Formula & Case & Method & Remark & Result \\
\hline
clean W(110) surface & tricarbonyl(cycloheptatriene)molybdenum adsorbed on a full inhibitor layer of ethanol (bound by EtOH → C2H5O* + ½ H2; 6.7 per nm²), 1.48 nm² cell & rev-vdW-DF2//r2SCAN+rVV10 & not checked against measurements & molecular adsorption energy (negative if bound) -0.52 eV \\
hydroxylated monoclinic HfO2(-111), with 2.3 terminal OH and 2.3 bridging OH per nm² & reaction Ru(tmm)(CO)3 → RuC7H6O3* (in which the surface's O-H bond parts; Ru(tmm)(CO)3 = tricarbonyl(trimethylenemethane)ruthenium) at a full inhibitor layer of (dimethylamino)trimethylsilane (bound by SiMe3(NMe2) + H* → SiC3H9* + C2H7N; 3.1 per nm²), less one molecule per cell,, 1.31 nm² cell, gas at 10 Pa & transition-state theory on HSE06-D3(BJ)//r2SCAN+rVV10 & not checked against measurements; the product can fall back, so it assumes a further step that takes 1 s; the reference layer relaxed to a lower form; with estimated vibrations & log10 of the net rate per site in s⁻¹, ignoring competing reactions (150 °C) -8.9; log10 of the net rate per site in s⁻¹, ignoring competing reactions (250 °C) -10.1; log10 of the net rate per site in s⁻¹, ignoring competing reactions (350 °C) -10.9 \\
methylated amorphous SiO2 (a model of SiOCH), with 2.8 Si-CH3 and 1.4 OH per nm² & tris(dimethylamino)silane adsorbed on a full inhibitor layer of (dimethylamino)trimethylsilane (bound by SiMe3(NMe2) + H* → SiC3H9* + C2H7N; 0.7 per nm²), 1.45 nm² cell, gas at 10 Pa & transition-state theory on rev-vdW-DF2//r2SCAN+rVV10 & not checked against measurements; one patch of a glass that a learned potential made; the slab may have a lower form; with estimated vibrations & log10 of the equilibrium fractional coverage by the intact molecule, ignoring reactions (250 °C) -8.4 \\
amorphous Si$_3$N$_4$ with 4.3×10¹⁴ cm⁻² NH$_2$ and 4.3×10¹⁴ cm⁻² NH & MoCl5 adsorbed on a full inhibitor layer of phenol (bound by phenol → C6H5O* + H*; 1.7 per nm²), 1.16 nm² cell & transition-state theory on rev-vdW-DF2//r2SCAN+rVV10 & not checked against measurements; one patch of a glass that a learned potential made; the slab has a lower form; with estimated vibrations & Arrhenius activation energy of molecular desorption (400 °C) 1.38 eV; log10 of the rate constant of molecular desorption in s⁻¹ (250 °C) 5.9; log10 of the rate constant of molecular desorption in s⁻¹ (400 °C) 8.9; log10 of the rate constant of molecular desorption in s⁻¹ (550 °C) 10.8 \\